Computed values

Compound & Space group & System & Theory & Remark & Result \\
\hline
cubic AlIrTiZn & F4̄3m, #216 & -2% strain applied along the [111] axis & r2SCAN & - & computed Eg 0.40 eV \\
tetragonal HfPd & P4/nmm, #129 & - & PBEsol & - & volume per atom 17.6 Å³/atom \\
monoclinic F₂NbO₈TaZr₂ & P2, #3 & (001) in-plane biaxial strain of +2.25%, no out-of-plane cell relaxation & PET-OMAD-S (machine-learned potential) & - & lowest zone-centre optic mode frequency (negative when imaginary) 96.32 cm^-1 \\
orthorhombic Al₂As₃Ga & C222, #21 & - & PET-OMAD-S (machine-learned potential) & - & formation energy -0.39 eV per atom \\
tetragonal Al₄GaPdSc & P4/mmm, #123 & - & PET-MAD-S 1.6 (machine-learned potential) & - & formation energy -0.54 eV per atom \\
stannite Cu2HgGeTe4 & I-42m & - & LDA & - & formation energy -0.08 eV per atom \\
Pb2HgSeTe2 & P1 & - & PBEsol & without LO-TO splitting & highest phonon wavenumber at q = 0 (without LO–TO splitting) 142 cm^-1 \\
tetragonal Mo₂NbPt & P4/mmm, #123 & - & PET-MAD-S 1.6 (machine-learned potential) & without LO-TO splitting & highest phonon wavenumber at q = 0 (without LO–TO splitting) 236 cm^-1 \\
B8 MgTe & - & +3% [11̄00]/[112̄0] shear strain & rev-vdW-DF2 & - & strain energy per atom 1.357 meV/atom; shear stress 0.624 GPa \\
NbV3W2 & P3m1 & - & PBEsol & - & K0 232 GPa \\
BeGa2Te3Se & P1 & - & PBEsol & - & formation energy -0.38 eV per atom \\
Zr4AsO2S & P-6m2 & - & PBEsol & without LO-TO splitting & highest phonon wavenumber at q = 0 (without LO–TO splitting) 406 cm^-1 \\
rhombohedral Sc₂SeTe & R3̄m, #166 & - & RPA@r2SCAN & - & formation energy -1.51 eV per atom \\
MgHgTe2 & P-4m2 & +0.5% biaxial strain in the (001) plane & vdW-DF3-opt1 & - & volume per atom 34.4 Å³/atom \\
hexagonal OsY & P6₃/mmc, #194 & - & HSE06 & without LO-TO splitting & highest phonon wavenumber at q = 0 (without LO–TO splitting) 278 cm^-1 \\
cubic Cu₇Ti & Fm3̄m, #225 & - & r2SCAN+rVV10 & - & electronic DOS in a window of about ±0.2 eV centered on the Fermi energy 0.666 states/eV per atom; electron spin polarization in an energy window around EF 57.57 %; maximum site-projected spin moment 0.710 μ_B \\